Calculated properties

* silanol-terminated alpha-cristobalite SiO₂ (101) surface, 4.9 OH nm⁻², all single silanols, etch step (*O)2(*S)SiF + HF(g) + HF(g) → (*O)(*S)SiF2 + *OH + HF(g) (HF breaking the Si-O back bond, with a second HF as the proton's relay; S in place of one of the site's O neighbours), 1.63 nm² surface cell: rev-vdW-DF2//r2SCAN+rVV10 (remark: r2SCAN+rVV10 missed its lab check on barriers; a higher saddle may lie on the way) E(TS) − E(adsorbed state) 1.65 eV, energy of the transition state relative to the isolated reactants 0.41 eV, transition-state energy relative to the adsorbed products 0.81 eV
* gas-phase dissociation MeNHNH2 → NH2NHCH2 + H, parent molecule: methylhydrazine: B2GP-PLYP-D3(BJ)//ωB97X-D3(BJ) (remark: not checked against measurements) BDE at 0 K 3.83 eV